{"compound": "silver magnesium indium selenide AgMg2InSe4", "space_group": "No. 8", "method": "Boltzmann equation in r2SCAN", "ratio of coherence conductivity κc to total lattice thermal conductivity κL at 300 K (BTE with the r2SCAN functional) [%]": 8.43, "anisotropy factor κ_lat(max)/κ_lat(min) at T = 300 K from the BTE with the r2SCAN meta-GGA": 1.90, "lattice thermal conductivity along the least conductive direction at 300 K (r2SCAN) [W/(m K)]": 0.91, "mean ratio of phonon line width to phonon frequency at 300 K (DFT-BTE, r2SCAN) [%]": 4.03, "lattice thermal conductivity (κxx + κyy + κzz)/3 at 300 K (r2SCAN, BTE) [W/(m K)]": 1.26}
{"compound": "copper zinc telluride CuZn3Te4", "space_group": "No. 215", "method": "r2SCAN+rVV10", "mean atomic volume [Å³/atom]": 27.1}
{"compound": "La10C4I15", "space_group": "P-1", "method": "r2SCAN+rVV10", "mass density [g/cm^3]": 5.38, "energy relative to the most stable decomposition products [meV atom⁻¹]": -4, "cohesive energy Ec [eV per atom]": 4.76, "electronic DOS g(EF) [per eV per atom]": 0.19}
{"compound": "K2SiAs2", "space_group": "No. 72", "method": "r²SCAN", "modulus of rigidity [GPa]": 12, "E [GPa]": 31}
{"compound": "WTe3O12", "space_group": "No. 2", "method": "r2SCAN+rVV10", "mean atomic volume [Å³/atom]": 11.5}
{"compound": "KNa2AsO4", "space_group": "I-42m", "method": "r²SCAN", "high-frequency dielectric constant ε∞ (r2SCAN)": 2.47}
{"compound": "strontium neodymium indium oxide SrNdInO4", "space_group": "No. 107", "method": "r²SCAN", "mean atomic volume [Å³/atom]": 15.0}
{"compound": "rubidium metavanadate (RbVO3)", "space_group": "No. 57", "method": "G0W0@r2SCAN", "hole complexity factor (G0W0)": 2.2, "G0W0 hole effective mass along the lightest direction [m_0]": 2.98, "maximum directional hole effective mass (G₀W₀) [m_0]": 30.72, "assured Fermi surface complexity factor for holes from G0W0": 2.2, "assured valence-band density of states effective mass in the G0W0 approximation [m_0]": 9.64}
{"compound": "NaCaTiTaO6", "space_group": "No. 4", "method": "HSE", "calculated direct gap Eg^dir [eV]": 4.34, "calculated band-gap energy (incl. SOC) [eV]": 4.27}
{"compound": "C49 HfSi2", "space_group": "Cmcm", "method": "r²SCAN", "current spin polarization P (majority minus minority) [%]": 0.00, "lowest plasma frequency ωp along any direction [eV]": 2.66, "maximum plasma frequency over all directions [eV]": 4.67, "ρ0λ [10⁻¹⁶ Ω m²]": 22.7, "(ρλ)_min (best transport axis) [10⁻¹⁶ Ω m²]": 16.6, "ρ × λ (worst-case axis) [10⁻¹⁶ Ω m²]": 40.5}
{"compound": "Y5ZnTe4", "space_group": "I4/m", "method": "r²SCAN", "phonon-limited resistivity at 300 K along the most conductive direction (r2SCAN) [uOhm cm]": 47.16}
{"compound": "nickel manganese oxide Ni2Mn3O8", "space_group": "No. 12", "method": "a learned potential, at 300 K with vibrations, on a structure that the potential relaxed and DFT didn't", "MLIP atomic volume at 300 K with phonon contributions [Å³/atom]": 9.94}